Computed values

[r2SCAN] Re (rhenium) (P6_3/mmc, #194), in shear on (0001) along [2-1-10], other stresses relaxed (remark: in r2SCAN the structure is unstable, or nearly so, even before it's strained): true shear stress (at 1.4% shear strain) = 2.31 GPa, true shear stress (at 3.5% shear strain) = 5.72 GPa, true shear stress (at 7% shear strain) = 11.2 GPa, true shear stress (at 10.5% shear strain) = 15.8 GPa, true shear stress (at 12.2% shear strain) = 16.9 GPa, true shear stress (at 13% shear strain) = 17.0 GPa
[r2SCAN] IrSi (iridium monosilicide) (Pnma, #62), MnP-type structure, axes b < a < c, in shear on (100) along [010], other stresses relaxed: true shear stress (at 17.5% shear strain) = 8.18 GPa
[PBEsol] Mo2C (molybdenum hemicarbide) (Pbcn, #60), ζ-Fe2N-type structure, axes a < c < b, in shear on (010) along [001], other stresses relaxed (remark: past the first instability in r2SCAN): true shear stress (at 21% shear strain) = 20.5 GPa, true shear stress (at 21.9% shear strain) = 20.2 GPa
[RPBE] NbAl3 (niobium trialuminide) (I4/mmm, #139), D022 structure, in shear on (001) along [010], other stresses relaxed: true shear stress (at 1.4% shear strain) = 1.40 GPa, true shear stress (at 3.5% shear strain) = 3.48 GPa, true shear stress (at 7% shear strain) = 6.79 GPa, true shear stress (at 10.5% shear strain) = 9.79 GPa, true shear stress (at 14% shear strain) = 12.4 GPa, true shear stress (at 17.5% shear strain) = 14.4 GPa
[PBEsol] Co (cobalt metal) (P6_3/mmc, #194), in shear on (10-10) along [0001], other stresses relaxed: true shear stress (at 10.9% shear strain) = 8.15 GPa, true shear stress (at 11.4% shear strain) = 7.80 GPa, true shear stress (at 12.2% shear strain) = 6.77 GPa, true shear stress (at 14% shear strain) = 4.02 GPa
[r2SCAN] Si (elemental silicon) (Fd-3m, #227), ordered substitutional alloy with Te occupying 1/16 of the Si sites, neutral Si15Te cell of symmetry R3m, in shear on (111) along [11-2], other stresses relaxed (remark: the structure may change to another form before the highest stress; the cell distorts with no load, and only one orientation of that was followed; a metastable form, as the cell has a lower one with no load): true shear stress (at 31.5% shear strain) = 6.80 GPa, true shear stress (at 35% shear strain) = 7.23 GPa, true shear stress (at 38.5% shear strain) = 7.50 GPa, true shear stress (at 42% shear strain) = 7.63 GPa, true shear stress (at 45.5% shear strain) = 7.61 GPa
[RPBE] ZrN (zirconium(III) nitride) (Fm-3m, #225), under a constant hydrostatic tension of 2 GPa, in shear on (110) along [1-10], other stresses relaxed, stress and strain counted from the hydrostatic state: true shear stress (at 1.4% shear strain) = 2.50 GPa, true shear stress (at 3.5% shear strain) = 6.28 GPa, true shear stress (at 7% shear strain) = 12.4 GPa, true shear stress (at 10.5% shear strain) = 17.5 GPa
[RPBE] Os (osmium) (P6_3/mmc, #194), in shear on (0001) along [2-1-10], other stresses relaxed: true shear stress (at 1.4% shear strain) = 3.49 GPa, true shear stress (at 3.5% shear strain) = 8.60 GPa, true shear stress (at 7% shear strain) = 16.2 GPa